First-principles data

According to transition-state theory on r2SCAN+rVV10, the reaction [C2H5O]* + MoCl5 → Cl* + [C2H5O]MoCl4 at a full inhibitor layer of ethanol (bound by EtOH + OH* → C2H5O* + H2O; 3.4 per nm²), less one molecule per cell, on amorphous WO3 with an OH density of 4.1 nm⁻², as a model of native W oxide (supercell area 1.46 nm², p_gas = 10 Pa) (remark: not checked against measurements; a higher saddle may lie on the way; a lower path may exist; an unconfirmed saddle; one patch of a glass that a learned potential made; with estimated vibrations) has a lg(r_net / s⁻¹) per site, competing pathways excluded, T = 250 °C of -9.5, a lg(r_net / s⁻¹) per site, competing pathways excluded, T = 400 °C of -7.6 and a lg(r_net / s⁻¹) per site, competing pathways excluded, T = 550 °C of -6.3.
At the optB88-vdW//r2SCAN+rVV10 level, the reaction HfI4 → HfI3* + I* at a full inhibitor layer of bis(dimethylamino)dimethylsilane (bound by SiMe2(NMe2)2 → SiC6H17N2* + ½ H2; 1.9 per nm²), less one molecule per cell, on clean (0001) surface of ruthenium (1.57 nm² supercell) (remark: not checked against measurements) shows a reaction energy to the adsorbed products, relative to the separated reactants of -3.79 eV.
According to transition-state theory on rev-vdW-DF2//r2SCAN+rVV10, the reaction O-[C2H6ClSi]* + HfCl4 → O-HfCl3* + [C2H6ClSi]Cl at a full inhibitor layer of dichlorodimethylsilane (bound by SiMe2Cl2 + H* → SiC2H6Cl* + HCl; 3.3 per nm²) on OH-terminated amorphous HfO2 (6.7 OH nm⁻²) (supercell area 1.19 nm², p_gas = 10 Pa) (remark: not checked against measurements; from a constrained structure, not a true saddle; one patch of a glass that a learned potential made; with estimated vibrations) has a log k (base 10, k in s⁻¹) for the surface reaction from the adsorbed state at 250 °C of -9.4.
At the transition-state theory on optB88-vdW//r2SCAN+rVV10 level, the reaction ZrCp(NMe2)3 → Zr(C5H5)(NMe2)2* + NMe2* (ZrCp(NMe2)3 = (cyclopentadienyl)tris(dimethylamido)zirconium) at a full inhibitor layer of aniline (bound by aniline → C6H6N* + ½ H2; 4.5 per nm²), less one molecule per cell, on bare TiN(100) surface (supercell area 1.78 nm², p_gas = 10 Pa) (remark: not checked against measurements; with estimated vibrations) shows a lg(r_net / s⁻¹) per site, competing pathways excluded, T = 150 °C of -18.1, a lg(r_net / s⁻¹) per site, competing pathways excluded, T = 250 °C of -16.0 and a lg(r_net / s⁻¹) per site, competing pathways excluded, T = 350 °C of -14.6.
At the transition-state theory on optB88-vdW//r2SCAN+rVV10 level, the reaction O-H* + Hf(MeCp)2Me(OMe) → O-Hf(MeCp)2Me* + MeOH (Hf(MeCp)2Me(OMe) = methoxo(methyl)bis(methylcyclopentadienyl)hafnium) on α-cristobalite SiO2(101) surface with a single-silanol density of 4.9 nm⁻² (supercell area 1.63 nm², p_gas = 10 Pa) (remark: not checked against measurements) shows an E_a for desorption of the gaseous product (Arrhenius, 250 °C) of 0.66 eV and a log10[k_des(product) (s⁻¹)] at 250 °C of 9.8.
According to optB88-vdW//r2SCAN+rVV10, the reaction MoO2(acac)2 → MoO(acac)2* + O* (MoO2(acac)2 = bis(acetylacetonato)dioxomolybdenum) at a full inhibitor layer of acetic acid (bound by AcOH → C2H3O2* + ½ H2; 7.4 per nm²), less one molecule per cell, on clean (110) surface of tungsten (1.48 nm² supercell) (remark: not checked against measurements; from a constrained structure, not a true saddle; its electronic state is in doubt; the inhibitors move aside, over an unknown barrier) has a saddle-point energy relative to the isolated reactants of 0.70 eV, an activation energy from the adsorbed state of 1.65 eV and an increase in TS energy caused by the inhibitor, relative to the uninhibited surface, each at its best site of 6.16 eV.
According to transition-state theory on optB88-vdW//r2SCAN+rVV10, the reaction MoO2(acac)2 → MoC10H14O5* + O* (MoO2(acac)2 = bis(acetylacetonato)dioxomolybdenum) on Si(100)-(2×1) with two H per dimer, one on each dimer atom (supercell area 2.36 nm², p_gas = 10 Pa) (remark: r2SCAN+rVV10 missed its lab check on sticking probabilities; other bonds change too) has a lg(k_rev/s⁻¹), T = 250 °C of 0.2.
At the optB88-vdW//r2SCAN+rVV10 level, the reaction Cu-[C4H11Si]* + HfCl4 → Cu-HfCl3* + [C4H11Si]Cl at a full inhibitor layer of butylsilane (bound by SiH3(nBu) → SiC4H11* + ½ H2; 6.1 per nm²), less one molecule per cell, on clean (111) surface of copper (1.48 nm² supercell) (remark: not checked against measurements) shows a reaction energy to the adsorbed products, relative to the separated reactants of 1.43 eV and a reaction energy including product desorption, relative to the separated reactants of 0.93 eV.
According to optB88-vdW//r2SCAN+rVV10, the reaction MoCl5 → MoCl4* + Cl* at a full inhibitor layer of butanal (bound by butanal → C4H7O* + ½ H2; 6.1 per nm²) on bare Co(0001) (1.47 nm² cell) (remark: not checked against measurements; an unconfirmed saddle; the inhibitors move aside, over an unknown barrier) has a saddle-point energy relative to the isolated reactants of 1.20 eV.
According to transition-state theory on rev-vdW-DF2//r2SCAN+rVV10 (no better than guessing on published processes), the initial uptake of tricarbonyl(2,3-dimethylbutadiene)ruthenium with no inhibitor on bare Ru(0001) versus amorphous Si2N2O with 1.7 NH2, 3.4 OH and 3.4 NH per nm² (precursor at 10 Pa) (remark: this method missed its lab check on sticking probabilities; first steps on ideal surfaces, not a film's selectivity; one patch of a glass that a learned potential made; the slab has a lower form; this approach missed its lab check on selectivity; uptake on Ru(0001) may be too high) has a log10(R_Ru(0001)/R_Si2N2O) for uptake at 150 °C of 18.0, a log10(R_Ru(0001)/R_Si2N2O) for uptake at 250 °C of 15.6 and a log10(R_Ru(0001)/R_Si2N2O) for uptake at 350 °C of 14.0.
According to transition-state theory on rev-vdW-DF2//r2SCAN+rVV10, H2 adsorbed on β-Si3N4(0001) with 6.0 OH and 6.0 NH per nm², carrying the product of O-H* + Ru(EtCp)(NC4H4) → O-Ru(EtCp)* + pyrrole (1.50 nm² supercell) (remark: not checked against measurements; the slab has a lower form) has an E_a(molecular desorption, 250 °C) in the Arrhenius rate law of 0.43 eV, a log10 of the rate coefficient for molecular desorption in s⁻¹ at 150 °C of 10.1, a log10 of the rate coefficient for molecular desorption in s⁻¹ at 250 °C of 11.1, a log10 of the rate coefficient for molecular desorption in s⁻¹ at 350 °C of 11.8 and a log10 of the rate coefficient for molecular desorption in s⁻¹ at 450 °C of 12.2.
According to transition-state theory on optB88-vdW//r2SCAN+rVV10, the reaction C3H9Si* → CH3* + C2H6Si* at a full inhibitor layer of chlorotrimethylsilane (bound by SiMe3Cl → SiC3H9* + Cl*; 2.0 per nm²) on clean (110) surface of molybdenum (1.54 nm² supercell) (remark: r2SCAN+rVV10 missed its lab check on layers' densities and losses; with estimated vibrations) has an Arrhenius E_a of the forward reaction at 250 °C of 0.41 eV, a log10 of the forward rate constant in s⁻¹ at 250 °C of 9.1 and a log10 of the forward turnover frequency in s⁻¹ at 250 °C, neglecting the reverse reaction of 9.1.